Relaxed structures from a DFT study of randomly placed Cl atoms on W sites in W (Im-3m); 6.0 per 100 lattice sites

They can include metastable forms, forms that only their symmetry keeps from distorting, and reference structures, such as a clean host or a free molecule. Many lattices were held, and may come from another functional. Learned potentials proposed many of the starting structures, and made any amorphous part.

A periodic cell (12 Cl and 188 W atoms), relaxed in PBEsol with the lattice free:
200
Lattice="-3.1384 -6.2857 -12.577 3.1505 -12.5808 6.2901 -14.1526 -1.5649 4.7207" pbc="T T T"
W -4.735 -7.802 -11.033
W -6.294 -9.429 -9.452
W -3.13 -9.417 -9.452
W -6.28 -6.271 -9.413
W -3.112 -6.296 -9.441
W -1.542 -14.13 -7.885
W -7.875 -10.958 -7.871
W -1.55 -10.979 -7.876
W -4.716 -7.853 -7.875
W -11.001 -7.846 -7.866
W -7.868 -7.835 -7.862
W -4.703 -10.978 -7.772
W -14.124 -7.802 -7.81
W -4.708 -4.761 -7.845
W -6.269 -15.713 -6.291
W -3.129 -15.739 -6.29
W -12.562 -12.59 -6.282
W -9.399 -12.568 -6.276
W -6.288 -12.597 -6.314
W -3.116 -12.557 -6.304
W -15.727 -9.408 -6.289
W -12.565 -9.431 -6.294
W -9.413 -9.425 -6.296
W -6.285 -9.426 -6.288
W -3.127 -9.422 -6.272
W -12.577 -6.274 -6.276
W -9.421 -6.295 -6.277
W -6.263 -6.305 -6.272
W -3.123 -6.304 -6.287
W -1.548 -14.138 -4.818
W -11.015 -7.901 -4.767
W -7.806 -4.702 -4.767
W -7.882 -17.32 -4.714
W -1.516 -17.31 -4.708
Cl -4.691 -16.854 -4.745
W -7.874 -14.153 -4.668
W -14.146 -14.136 -4.71
W -10.988 -14.12 -4.712
W -4.705 -14.039 -4.712
W -14.128 -10.992 -4.738
W -10.991 -11.005 -4.726
W -7.849 -11.003 -4.727
W -4.709 -10.984 -4.712
W -1.562 -10.998 -4.731
W -14.134 -7.844 -4.711
W -7.852 -7.849 -4.734
W -4.704 -7.848 -4.7
W -1.565 -7.849 -4.708
W -4.706 -4.714 -4.707
W -1.575 -4.705 -4.691
W -6.267 -15.737 -3.16
W 0.025 -12.546 -3.196
W -9.401 -9.426 -3.183
W -6.28 -9.43 -3.155
W -12.574 -6.265 -3.156
W -9.461 -6.25 -3.208
W -9.433 -18.862 -3.145
W -6.289 -18.862 -3.132
W -12.544 -15.712 -3.145
W -9.421 -15.73 -3.134
W -3.151 -15.738 -3.148
W -0.006 -15.711 -3.125
W -12.563 -12.558 -3.14
W -9.422 -12.566 -3.131
W -6.297 -12.551 -3.139
W -3.126 -12.577 -3.12
W -3.128 -9.452 -3.133
W -15.711 -9.42 -3.144
W -12.568 -9.416 -3.128
W -15.714 -6.284 -3.134
W -6.308 -6.292 -3.139
W -3.149 -6.292 -3.128
W -6.308 -3.15 -3.128
W -3.144 -3.135 -3.119
Cl -1.697 -14.207 -2.062
W -14.12 -20.408 -1.57
W -14.138 -17.275 -1.594
W -10.992 -17.282 -1.56
W -7.847 -17.301 -1.561
W -7.848 -14.163 -1.571
W -14.129 -14.136 -1.6
W -10.99 -14.149 -1.566
W -14.145 -10.987 -1.58
W -10.975 -11.007 -1.575
W -7.864 -10.995 -1.572
W -4.72 -11.001 -1.566
W -1.574 -10.975 -1.559
W -4.703 -7.86 -1.562
W -1.568 -7.886 -1.594
W -14.154 -7.84 -1.571
W -11.005 -7.835 -1.623
W -7.857 -7.833 -1.621
W -14.14 -4.699 -1.565
W -7.88 -4.707 -1.584
W -4.739 -4.717 -1.6
W -1.56 -1.528 -1.601
W -4.713 -17.315 -1.535
W -4.78 -14.15 -1.53
W -11.009 -4.726 -1.462
Cl -1.576 -4.723 -0.841
W 0.024 -9.471 -0.09
W -12.585 -18.838 0.006
W 0.015 -15.823 0.003
W -12.581 -15.713 -0.002
W -9.433 -15.708 0.006
W -6.284 -15.713 0.009
W -3.119 -15.719 -0.016
Cl -0.044 -13.337 -0.042
W -12.565 -12.566 0
W -9.405 -12.589 -0.012
W -6.299 -12.552 -0.001
W -3.189 -12.55 0.007
W -12.658 -9.402 0.022
Cl -9.984 -9.385 -0.013
W -6.31 -9.427 -0.009
W -3.15 -9.444 0.014
Cl -9.181 -6.68 0.045
W -12.609 -6.273 0.012
W -6.262 -6.268 -0.015
W -3.173 -6.323 0.008
W 0.047 -6.32 -0.002
W -9.441 -3.131 0.002
W -6.319 -3.139 0.002
W -3.184 -3.115 0.004
W -0.019 -3.09 0.029
W -11.038 -17.282 1.549
W -7.844 -14.116 1.536
W -10.999 -4.714 1.481
W -4.721 -14.157 1.579
W -1.585 -14.161 1.618
W -10.985 -14.145 1.564
W 1.592 -14.118 1.576
W 1.528 -11.06 1.597
W -14.134 -11.007 1.576
W -10.987 -11.013 1.577
W -7.841 -10.988 1.596
W -4.714 -11.013 1.569
W -1.593 -11.015 1.601
W -14.164 -7.855 1.601
W -4.741 -7.869 1.553
W -1.587 -7.918 1.561
W -10.983 -7.838 1.619
W -7.842 -7.846 1.637
W -14.154 -4.704 1.592
W -7.872 -4.727 1.588
W -4.759 -4.715 1.552
W -7.853 -1.571 1.579
W -4.725 -1.556 1.565
Cl -7.868 -17.244 2.044
Cl -1.622 -4.745 2.115
Cl -0.021 -9.447 2.602
W -6.29 -15.716 3.141
W -12.551 -12.585 3.142
W -9.407 -12.588 3.087
W -6.296 -12.588 3.142
W -3.149 -12.582 3.142
W -12.58 -9.406 3.138
W -12.547 -6.284 3.126
W -6.297 -6.287 3.131
W -3.15 -6.3 3.148
W 0.037 -6.231 3.131
W -9.435 -3.13 3.145
W -6.306 -3.143 3.133
W -12.468 -15.69 3.157
W -9.396 -15.738 3.153
W -0.01 -12.583 3.205
W -6.284 -9.456 3.159
W -9.405 -9.438 3.185
W -3.213 -9.425 3.186
W -9.452 -6.258 3.226
W -12.582 -3.158 3.157
Cl -11.059 -4.684 4.241
W -7.842 -14.152 4.7
W -1.565 -14.174 4.742
W -10.947 -14.078 4.743
W -4.693 -14.139 4.731
W -4.757 -11.052 4.718
W -11.008 -11.01 4.722
W -7.877 -11.027 4.748
W -1.595 -11.037 4.685
W 1.594 -11.007 4.721
W -7.821 -7.855 4.732
W -1.449 -7.857 4.691
W -10.984 -7.904 4.756
Cl -4.28 -7.883 4.811
W -7.825 -4.721 4.757
Cl -9.549 -12.204 6.191
W -12.54 -6.266 6.242
W -9.439 -15.704 6.317
W -6.276 -12.621 6.302
W -3.14 -12.564 6.277
W 0.005 -12.545 6.284
W -12.58 -9.428 6.305
W -9.417 -9.367 6.307
W -6.276 -9.448 6.309
W -11.019 -14.126 7.86
W -7.851 -14.149 7.891
W -10.946 -11.029 7.876
W -7.845 -10.986 7.866
W -9.409 -12.601 9.466

A periodic cell (12 Cl and 188 W atoms), relaxed in PBEsol with the lattice free:
200
Lattice="0.0048 -6.3018 -12.5828 -12.5851 -6.2993 3.1492 -6.2944 12.6065 -6.2904" pbc="T T T"
W -6.282 6.297 -18.783
W -7.859 4.721 -17.275
W -15.733 0.001 -15.715
Cl -12.084 0.014 -15.654
W -6.296 0.031 -15.731
W -3.161 0.009 -15.72
W -12.622 3.198 -15.714
W -9.454 3.152 -15.718
W -6.277 3.159 -15.722
W -6.295 6.296 -15.719
W -4.754 -1.519 -14.159
W -14.147 1.592 -14.163
W -7.883 1.61 -14.162
W -4.725 1.581 -14.15
W -17.305 -1.573 -14.148
W -14.158 -1.582 -14.146
W -11.05 -1.547 -14.148
W -7.865 -1.524 -14.147
W -17.319 1.576 -14.099
W -11.04 1.582 -14.15
W -10.996 4.708 -14.127
W -7.868 4.742 -14.149
W -15.726 -3.141 -12.585
W -12.591 -3.134 -12.583
W -9.446 -3.122 -12.568
W -3.176 -3.123 -12.574
W -15.722 -0.008 -12.59
W -9.455 0.015 -12.584
W -6.299 0.037 -12.575
W -3.142 0.007 -12.579
W -15.726 3.146 -12.58
W -12.6 3.145 -12.57
W -9.441 3.16 -12.558
W -6.304 3.157 -12.585
W -9.459 6.305 -12.567
W -6.323 6.31 -12.585
W -6.288 9.44 -12.574
W -3.119 -6.355 -12.511
W -9.454 -6.29 -12.473
W -6.291 -3.072 -12.542
W -12.628 0.008 -12.524
Cl -5.106 -7.31 -11.289
W -4.729 4.741 -11.087
W -14.171 -7.873 -10.997
W -7.914 -7.879 -11.006
W -11.053 -7.839 -11.022
W -14.156 -4.729 -11.016
W -11.033 -4.721 -10.997
W -7.877 -4.719 -11.021
W -1.57 -4.732 -11.004
W -17.298 -1.569 -11.007
W -14.176 -1.574 -10.975
W -11.017 -1.576 -11.005
W -7.866 -1.564 -11.009
W -4.722 -1.555 -10.999
W -17.311 1.549 -11.047
W -14.174 1.577 -10.985
W -11.018 1.581 -10.999
W -7.875 1.571 -11.012
W -4.724 1.59 -11
W -14.161 4.721 -11.001
W -11.031 4.71 -11.014
W -7.867 4.711 -11.001
W -7.899 7.826 -11.013
W -4.738 -4.659 -10.937
W -9.448 6.214 -9.451
W -6.271 9.395 -9.495
W -12.567 -9.45 -9.425
W -9.459 -9.439 -9.433
W -12.589 -6.297 -9.427
W -9.443 -6.295 -9.415
W -6.311 -6.31 -9.424
W -3.139 -6.303 -9.408
W -15.734 -3.157 -9.438
W -12.589 -3.152 -9.423
W -9.436 -3.166 -9.444
W -3.158 -3.154 -9.44
W -6.305 -3.144 -9.415
W -15.731 0.007 -9.449
W -12.58 -0.012 -9.43
W -9.445 -0.001 -9.423
W -6.302 0.005 -9.441
W -3.154 -0.006 -9.447
W -12.59 3.145 -9.427
W -9.452 3.147 -9.423
W -6.305 3.147 -9.424
W -3.152 3.147 -9.422
W -15.742 3.155 -9.402
W -12.586 6.287 -9.426
W -6.323 6.303 -9.405
Cl -4.731 4.727 -8.371
W -14.148 -7.888 -7.865
W -11.013 -7.883 -7.866
W -14.167 -4.74 -7.863
W -11.014 -4.729 -7.854
W -1.584 -4.737 -7.869
W -11.015 -1.584 -7.867
W -7.877 -1.581 -7.868
W -4.727 -1.586 -7.875
W -1.575 -1.583 -7.881
W -14.127 1.526 -7.851
W -11.013 1.552 -7.866
W -7.878 1.584 -7.87
Cl -17.306 2.019 -7.923
W -14.158 4.711 -7.85
W -11.004 7.86 -7.864
W -7.901 7.924 -7.888
W -7.862 -7.865 -7.846
W -7.871 -4.726 -7.847
W -4.722 -4.743 -7.849
W -14.166 -1.583 -7.844
W -4.724 1.522 -7.844
W -11.018 4.706 -7.849
W -7.899 4.734 -7.832
W -17.307 4.823 -7.847
W -4.737 7.871 -7.798
W -12.594 -9.448 -6.277
W -12.587 -6.303 -6.282
W -9.446 -6.321 -6.288
W -6.294 -6.296 -6.278
W -12.588 -3.154 -6.28
W -9.45 -3.164 -6.286
W -6.302 -3.151 -6.28
W -3.137 -3.14 -6.306
W -15.724 -0.009 -6.257
W -12.572 -0.015 -6.278
W -9.43 0.002 -6.261
W -6.306 -0.029 -6.322
W -3.136 -0.024 -6.295
W -15.728 3.125 -6.288
W -12.571 3.077 -6.298
W -9.465 3.144 -6.281
W -6.322 3.14 -6.312
W -3.134 3.132 -6.304
W -15.729 6.288 -6.343
W -9.436 6.309 -6.31
W -6.315 6.317 -6.285
W -6.31 9.456 -6.294
W -9.42 9.467 -6.203
Cl -12.737 6.206 -5.794
W -11.021 -1.589 -4.79
W -4.721 -1.588 -4.759
W -4.74 1.608 -4.794
W -14.04 7.933 -4.759
W -11.017 -7.892 -4.709
W -11.021 -4.763 -4.716
W -7.88 -4.757 -4.722
W -14.179 -4.745 -4.732
W -4.699 -4.717 -4.692
W -14.145 -1.583 -4.678
W -7.874 -1.571 -4.71
W -1.564 -1.593 -4.718
W -14.194 1.545 -4.713
W -11.001 1.57 -4.694
W -7.856 1.605 -4.735
W -1.597 1.593 -4.727
W -17.309 4.619 -4.712
W -14.188 4.657 -4.736
W -11.037 4.724 -4.747
W -7.851 4.738 -4.727
W -4.727 4.734 -4.743
W -10.999 7.931 -4.724
W -7.848 7.885 -4.73
W -4.724 7.884 -4.718
W -6.243 0.003 -3.341
W -9.437 -6.325 -3.151
W -6.377 -3.182 -3.199
W -3.167 0.017 -3.238
W -12.624 3.108 -3.16
W -9.457 3.22 -3.178
W -6.287 3.202 -3.162
W -3.194 3.162 -3.152
W -9.359 6.309 -3.165
W -12.623 -6.325 -3.128
W -12.609 -3.223 -3.132
W -9.433 -3.246 -3.117
W -15.742 0.009 -3.128
W -12.612 0.014 -3.139
W -15.735 3.153 -3.122
Cl -3.339 -3.419 -2.867
Cl -11.092 -1.681 -2.292
Cl -9.273 0.077 -2.309
W -4.619 -1.764 -1.737
W -11.034 -4.794 -1.573
W -7.836 -4.755 -1.553
W -1.556 -1.558 -1.597
W -14.175 1.552 -1.566
W -1.512 1.623 -1.575
W -11.045 1.656 -1.558
W -7.862 1.794 -1.592
W -7.8 -1.698 -1.507
W -14.206 -1.574 -1.541
Cl -4.097 1.578 -1.546
Cl -6.242 0.043 -0.974
W -9.442 -3.182 0.001
W -12.597 -3.103 -0.034
W -6.225 -3.126 0.012
W -12.613 0.009 -0.011
Cl -12.521 -6.273 0.727
Cl -10.431 -4.69 1.601

A periodic cell (12 Cl and 188 W atoms), relaxed in PBEsol with the lattice free:
200
Lattice="-0.0036 12.5909 6.296 -0.0147 6.2896 -12.5803 -15.7426 0.011 -0.0128" pbc="T T T"
W -4.747 7.815 -11.053
W -14.181 7.879 -11.012
W -11.018 7.857 -11.017
W -7.892 7.865 -11.031
W -1.585 7.857 -11.014
W -15.73 6.314 -9.455
W -6.306 6.266 -9.48
W -3.209 9.322 -9.494
W -6.336 9.41 -9.476
W -12.599 6.292 -9.436
W -9.456 6.293 -9.44
W -3.149 6.28 -9.435
W -12.566 9.411 -9.441
W -9.458 9.433 -9.45
Cl -0.086 10.206 -9.364
W -12.592 12.603 -9.338
W -4.699 4.71 -7.885
W -1.555 4.707 -7.872
W -7.873 4.751 -7.871
W -4.744 7.827 -7.867
W -1.552 7.808 -7.859
W -14.154 7.856 -7.872
W -11.005 7.875 -7.865
W -7.876 7.86 -7.864
W -11 11.002 -7.874
W -7.885 11.029 -7.9
Cl -2.27 11.012 -7.859
W -7.906 14.167 -7.883
W -4.766 14.183 -7.872
W -1.619 14.315 -7.902
W -14.152 4.69 -7.846
W -11.043 4.73 -7.837
W -14.095 10.956 -7.819
W -4.812 11.039 -7.796
W -14.197 14.215 -7.8
W -11.05 14.195 -7.828
Cl -0.087 12.536 -7.117
Cl -12.628 15.318 -6.399
W -9.396 3.167 -6.259
W -6.296 3.174 -6.301
W -3.164 3.166 -6.285
W -15.728 6.271 -6.304
W -12.589 6.342 -6.265
W -9.49 6.267 -6.292
W -3.096 6.264 -6.314
W -12.561 9.441 -6.286
W -9.431 9.438 -6.292
W -3.118 9.384 -6.289
W -6.319 9.527 -6.3
W -9.446 12.571 -6.322
W -6.329 12.601 -6.291
W -3.272 12.639 -6.267
W -6.336 15.732 -6.297
W -3.173 15.75 -6.295
W -9.426 15.763 -6.283
W -15.754 18.884 -6.299
W -12.616 18.877 -6.281
W -3.147 18.877 -6.286
W -0.038 3.142 -6.24
Cl -6.318 6.745 -6.246
W -15.705 9.359 -6.232
W -12.56 12.494 -6.242
W -0.052 15.803 -6.226
W -4.723 7.884 -4.777
Cl -1.479 13.359 -4.821
W -14.174 4.74 -4.722
W -11.019 4.728 -4.724
W -7.868 4.725 -4.71
W -4.724 4.727 -4.674
W -1.573 4.712 -4.712
W -7.861 7.832 -4.706
W -1.572 7.828 -4.689
W -14.165 7.879 -4.724
W -11.013 7.884 -4.721
W -14.174 11.015 -4.713
W -11.003 11.012 -4.723
W -7.866 11.017 -4.72
W -4.725 11.017 -4.698
W -14.107 14.248 -4.713
W -10.997 14.161 -4.694
W -7.889 14.159 -4.714
W -4.775 14.208 -4.708
W -14.197 17.333 -4.708
W -11.03 17.327 -4.727
W -7.879 17.327 -4.731
W -4.734 17.302 -4.726
W -1.602 17.293 -4.694
W -1.58 10.872 -4.639
W -15.717 3.157 -3.153
W -12.581 3.155 -3.165
W -9.456 3.166 -3.153
W -15.705 6.289 -3.165
W -9.467 6.297 -3.165
W -3.119 6.305 -3.17
W -6.308 9.449 -3.158
W -3.138 9.438 -3.151
W -12.589 9.46 -3.163
W -12.656 12.571 -3.15
W -3.154 12.642 -3.153
W -12.596 15.775 -3.21
W -6.298 3.157 -3.144
W -3.156 3.153 -3.146
W -12.578 6.3 -3.145
W -6.339 6.271 -3.1
W -15.714 9.44 -3.134
W -9.46 9.455 -3.145
W -15.721 12.604 -3.126
W -6.292 12.583 -3.149
Cl -9.613 13.056 -3.092
W -15.74 15.747 -3.135
W -3.174 15.746 -3.13
W -6.327 15.751 -3.135
W -9.443 15.853 -3.131
Cl -4.718 7.322 -1.66
W -4.729 1.541 -1.621
W -14.164 1.557 -1.599
W -11.015 1.558 -1.588
W -7.872 1.586 -1.583
W -1.573 1.577 -1.588
W -14.142 4.73 -1.555
W -11.022 4.714 -1.575
W -7.905 4.723 -1.596
W -1.55 4.713 -1.63
W -14.162 7.895 -1.593
W -11.012 7.884 -1.586
W -7.902 7.91 -1.58
W -1.543 7.898 -1.573
W -14.177 11.045 -1.57
W -7.859 11.025 -1.57
W -4.718 11.03 -1.58
W -1.578 11.029 -1.565
W -11.018 11.061 -1.591
W -14.159 14.186 -1.553
W -11.031 14.187 -1.557
W -7.901 14.157 -1.578
W -4.728 14.174 -1.579
W -1.576 14.199 -1.543
Cl -4.729 4.705 -0.717
Cl -12.622 15.667 -0.393
W -15.712 3.108 -0.06
W -0.027 6.311 -0.057
W -12.558 9.489 -0.055
W -12.583 3.07 -0.037
W -9.472 3.149 -0.015
W -6.351 3.089 -0.024
W -3.096 3.088 -0.033
W -9.458 6.321 -0.036
W -6.366 6.391 -0.009
W -3.092 6.381 -0.009
W -15.714 9.463 -0.016
W -9.461 9.463 -0.018
W -6.325 9.487 -0.025
W -3.142 9.486 -0.015
W -15.74 12.607 -0.003
W -12.587 12.554 0.025
W -9.438 12.581 0.044
W -6.3 12.622 -0.012
W -3.156 12.614 -0.003
Cl -12.748 6.12 0.345
W -1.529 4.713 1.424
W -11.058 4.745 1.546
W -7.932 4.729 1.534
W -14.159 7.841 1.541
W -1.582 7.91 1.546
W -4.735 11.039 1.55
W -14.166 4.685 1.554
W -11.025 7.875 1.568
W -7.884 7.895 1.554
W -4.735 7.973 1.56
W -14.175 11.014 1.558
W -11.012 11.021 1.568
W -7.873 11.018 1.567
W -1.579 11.026 1.556
W -14.163 14.163 1.564
W -11.012 14.169 1.568
W -7.848 14.173 1.582
W -4.73 14.177 1.568
W -1.598 14.169 1.586
Cl -4.701 4.742 2.208
W -0.007 6.412 3.022
W -9.455 6.302 3.119
W -6.325 6.333 3.103
W -3.122 6.366 3.069
W -9.468 9.447 3.13
W -15.727 9.487 3.117
W -12.596 9.464 3.075
W -6.314 9.466 3.143
W -3.152 9.477 3.138
W -15.725 12.601 3.13
W -12.591 12.588 3.144
W -9.463 12.599 3.142
W -6.307 12.589 3.131
W -3.148 12.585 3.139
W -14.18 11.006 4.716
W -11.016 11.009 4.701
W -7.869 11.029 4.705
W -4.723 11.02 4.715
W -1.584 11.046 4.717
W -9.456 12.59 6.277
W -6.307 12.567 6.273
